Crystal  Space group  Case  Functional  Remark  ΔEf [eV]
Ca2Pt3Si4Ta  P-4m2  neutral Si vacancy (site 2 of 3), relative to the pure elements, supercell of 40 atoms  LDA  doubtful: it includes the strain energy of another functional's geometry  1.99
As3In6P2Sb  P-4m2  neutral antisite In on the As sublattice (site 2 of 2), relative to the pure elements, supercell of 24 atoms  r²SCAN+rVV10  -  2.43
Ge2Mo5V  P-4m2  neutral vanadium vacancy, relative to the pure elements, supercell of 32 atoms  HSE06  doubtful: it includes the strain energy of another functional's geometry  2.97
strontium thioaluminate  Cccm  neutral Al vacancy, relative to the pure elements, supercell of 28 atoms  PBEsol  -  5.36
In4AlP2As3  Imm2  neutral In-on-As antisite (site 3 of 3), 30-atom cell, from the pure elements  HSE06  doubtful: it includes the strain energy of another functional's geometry  3.43
CoF6Pt  P-31c  neutral Pt vacancy, relative to the pure elements, supercell of 48 atoms  r²SCAN+rVV10  doubtful: it includes the strain energy of another functional's geometry  3.11
TaNbMoAl9  Fmm2  neutral Al vacancy (next to 8 Al, 2 Mo and 2 Ta), 36-atom cell, from the pure elements  r²SCAN+SOC  doubtful: it includes the strain energy of another functional's geometry  1.34
GaAl5P6  P-4m2  neutral Ga-on-Al antisite (site 3 of 3), 48-atom cell, from the pure elements  HSE06  doubtful: it includes the strain energy of another functional's geometry  0.45
Ca2Ge2NiRu  P-4m2  neutral antisite Ge on the Ru sublattice, relative to the pure elements, supercell of 24 atoms  r²SCAN+rVV10  -  0.65
CsKMg2Sb2  P4mm  neutral interstitial Cs, relative to the pure elements, supercell of 24 atoms  PET-MAD-S 1.6 (machine-learned potential)  -  1.50
Au2Cu  P-62m  neutral N in an interstitial position, 27-atom cell, Au-rich growth conditions  r2SCAN  -  2.93
Al16Rh7Ti6  Fm-3m  neutral Al vacancy (9-fold site), relative to the pure elements, supercell of 29 atoms  PBEsol  -  2.81
FeHfMgSc  P4mm  neutral interstitial Hf, relative to the pure elements, supercell of 32 atoms  HSE06  doubtful: it includes the strain energy of another functional's geometry  3.19
V12RuGe3  Pmmm  neutral V vacancy (site 3 of 5), 32-atom cell, from the pure elements  HSE06  doubtful: it includes the strain energy of another functional's geometry  2.71
AlN8ScY6  R-3m  neutral Y vacancy (site 1 of 3), relative to the pure elements, supercell of 48 atoms  r2SCAN  -  9.39
MoPt9In2  P4/mmm  neutral Pt vacancy (site 3 of 4), 24-atom cell, from the pure elements  optB88-vdW  doubtful: it includes the strain energy of another functional's geometry  0.88
Hf3Si8Ti5  Pm  neutral antisite Ti on the Hf sublattice (site 1 of 3), relative to the pure elements, supercell of 32 atoms  PBEsol  -  0.11
AsGa8Sb7  P2  neutral antisite As on the Ga sublattice (site 2 of 4), relative to the pure elements, supercell of 32 atoms  LDA  doubtful: it includes the strain energy of another functional's geometry  1.45
Ti3ZnO  Cmcm  neutral Zn vacancy, 30-atom cell, from the pure elements  BEEF-vdW  doubtful: it includes the strain energy of another functional's geometry  2.05
Ge4Ru3W  R3  neutral Ru vacancy, relative to the pure elements, supercell of 32 atoms  SevenNet-0 (machine-learned potential)  -  0.76
Al12CoMn  Amm2  neutral Al vacancy (next to 9 Al and 2 Mn), relative to the pure elements, supercell of 28 atoms  r²SCAN+rVV10  doubtful: it includes the strain energy of another functional's geometry  1.71
Co5Ni3Si4  Pm  neutral Si vacancy (site 4 of 4), 24-atom cell, from the pure elements  r2SCAN  -  2.00
Mn4SnTi  F-43m  neutral antisite Ti on the Mn sublattice, relative to the pure elements, supercell of 24 atoms  r2SCAN  doubtful: it includes the strain energy of another functional's geometry  -0.08
SnTi2Zn  P4/mmm  neutral Sn vacancy, relative to the pure elements, supercell of 32 atoms  optPBE-vdW  doubtful: it includes the strain energy of another functional's geometry  2.53
MgRhSi2  Cmcm  neutral N in an interstitial position, relative to the pure elements, supercell of 32 atoms  HSE06  doubtful: it includes the strain energy of another functional's geometry  -0.18
Mo2SSe2Te  Pmn21  neutral Mo vacancy (next to 3 S and 3 Se), relative to the pure elements, supercell of 24 atoms  r²SCAN+rVV10+SOC  -  5.39
europium thiosilicate  P21/m  neutral Eu vacancy (site 1 of 2), relative to the pure elements, supercell of 28 atoms  r2SCAN  -  4.12
HfMg3N6Ti2  C2/m  neutral Mg vacancy (site 1 of 2), relative to the pure elements, supercell of 48 atoms  HSE06  doubtful: it includes the strain energy of another functional's geometry  6.47
PdZrWSe6  -  neutral W-on-Se antisite (site 6 of 6) in a sheet, 27-atom cell, from the pure elements  LDA  doubtful: it includes the strain energy of another functional's geometry  4.44
Cs2Hg2SnTe4  P-1  neutral antisite Hg on the Sn sublattice, relative to the pure elements, supercell of 36 atoms  HSE06  doubtful: it includes the strain energy of another functional's geometry  0.42
Al2CaMgZn2  P-3m1  neutral Mg vacancy, relative to the pure elements, supercell of 36 atoms  PET-OMAD-S (machine-learned potential)  -  0.95
Cd6S5Se  C222  neutral Cd vacancy (next to 4 S), 24-atom cell, from the pure elements  PET-OMat-S (machine-learned potential)  -  3.94